Formula	Space group	Case	Method	Remark	Hole mass (harmonic mean over directions) [m_e]
Sc2GaIn3N6	Cm	-3% biaxial strain in the (100) plane, other dimensions held	PBEsol	doubtful	0.468
PbZrO3	Pnma	-	PBEsol	doubtful	0.765